First-principles data

Within LDA, an YLuN2(110) slab (P4/mmm, No. 123) (7.1 Å film) (remark: doubtful: the gap is so narrow that the bands may be crossed or inverted) is found to have a theoretical smallest direct gap of 0.138 eV.

Within r2SCAN, a (110) film of TiH2 (about 8 Å thick, with Lu for the outermost Ti) is found to have a work function of 2.84 eV.

Experimentally, RbI (rocksalt, Fm-3m) has a band gap of 6.1 eV. B2 rubidium iodide was studied in PBE+D4, where its theoretical smallest direct gap equals 3.837 eV.

Experimentally, bulk Ga2O3 (α, corundum, R-3c) has a band gap of 5.1 eV. an α-gallium oxide(0001) slab (R-3c, No. 167) (6.7 Å film) was studied in HSE06@PBE, where its theoretical band gap equals 4.73 eV.

WMoSTe3 (Pmn21, No. 31) was studied in HSE06, where its theoretical band gap equals 1.06 eV.

Within r²SCAN+D4, In2Ga6Te2SbSe5 (P3m1, No. 156) (middle pair) is found to have a theoretical gap between filled and empty levels of 0.000 eV.

Within PET-OMat-S (machine-learned potential), ordered Al4.5In1.5S7 (Pm, No. 6) (remark: doubtful: the cell and its end members may not have kept one structure) is found to have an energy of mixing from In6S7 and Al6S7 in the P21/m structure of -14.86 meV/atom.

Within PBE, In2Ga4PSbAs4 (Pm) is found to have a volume of 26.2 Å³/atom.